Computed values

DFT (r2SCAN) run on Rb2SiH6 (Fm-3m, no. 225) finished: magnetic moment = 0.00 μB per atom
DFT (PBE) run on LaIr4B4 (P42/n) finished: magnetic moment = 0.00 μB per atom
r2SCAN+rVV10 run on Au2SiS4 (I222, no. 23) finished: magnetic moment = 0.00 μB per atom
r2SCANh run on BaLiSb (P63/mmc, no. 194) finished: magnetic moment = 0.00 μB per atom
LAK run on KBaP (P63/mmc) finished: magnetic moment = 0.00 μB per atom
r2SCAN+D3 run on HgIF (P4/nmm, no. 129) finished: magnetic moment = 0.00 μB per atom
DFT (PBE) run on SnIr6GdB2 (P4/mmm, no. 123) finished: magnetic moment = 0.00 μB per atom
DFT (r2SCAN) run on GaInMg3O6 (R3m, no. 160) finished: magnetic moment = 0.00 μB per atom
DFT (r2SCAN) run on Be2LaH7 (Cm, no. 8) finished: magnetic moment = 0.00 μB per atom
r2SCAN+rVV10 run on RbMo2Br4Cl3 (C2) finished: magnetic moment = 0.00 μB per atom
r2SCAN+U run on CrErTeO6 (P-31c, no. 163) (remark: 4f moments left out) finished: magnetic moment = 0.00 μB per atom
r2SCAN+rVV10 run on AuK2I4 (P4/mmm, no. 123) finished: magnetic moment = 0.00 μB per atom
DFT (r2SCAN) run on Sn2TiZr4Sb2 (C2221, no. 20) finished: magnetic moment = 0.00 μB per atom
r2SCAN+rVV10 run on SnO2 (P-3m1) finished: magnetic moment = 0.00 μB per atom
hybrid DFT (HSE06) run on CaLuCuSe3 (Cmcm) finished: magnetic moment = 0.00 μB per atom
DFT (r2SCAN) run on RhFeSb4 (P2/m, no. 10) finished: magnetic moment = 0.00 μB per atom
PBE+D3 run on Ag2CO3 (P1, no. 1) finished: magnetic moment = 0.00 μB per atom
DFT (PBE) run on ordered Zr0.5Ti0.5Co (Fm-3m, no. 225) finished: magnetic moment = 0.45 μB per atom
DFT (PBE) run on orthorhombic CuLa2O4 finished: magnetic moment = 0.00 μB per atom
DFT (PBE) run on Au3Ho (P63/mmc, no. 194) (remark: 4f moments left out) finished: magnetic moment = 0.00 μB per atom
DFT (r2SCAN) run on Li2TlCuF6 (R-3) finished: magnetic moment = 0.00 μB per atom
DFT (PBE) run on WVZr (P-4m2, no. 115) finished: magnetic moment = 0.00 μB per atom
DFT (r2SCAN) run on ZnRh2Ta (Fm-3m, no. 225) finished: magnetic moment = 0.00 μB per atom
DFT (r2SCAN) run on Nb3Cr3BP2 (P-62m) finished: magnetic moment = 0.00 μB per atom